Task: estimate the r²SCAN+U result for LiCrCl4 in #74.
Answer: VB1–VB2 splitting in the spin channel of the VBM 0.22 eV

Task: estimate the r2SCAN result for CuZnGe2O6 in #15.
Answer: electron effective mass at 24° from [101] 4.9 mₑ, effective electron mass in the b direction 6.6 mₑ and electron effective mass at 11° from [10−1] 14 mₑ

Task: estimate the r2SCAN result for Li2CdSn in Fm-3m.
Answer: unscreened plasma frequency 6.61 eV, √⟨v_F²⟩ 10.4 ×10⁵ m/s and ρλ 12.1 ×10⁻¹⁶ Ω m²

Task: estimate the r2SCAN result for PdInGa4 in #140.
Answer: Pd 4d projected DOS at the Fermi level (states/eV per Pd atom) 0.12, In 5s projected DOS at the Fermi level (states/eV per In atom) 0.067, In 5p projected DOS at the Fermi level (states/eV per In atom) 0.13, Ga 4s projected DOS at the Fermi level (states/eV per Ga atom) 0.073 and Ga 4p projected DOS at the Fermi level (states/eV per Ga atom) 0.22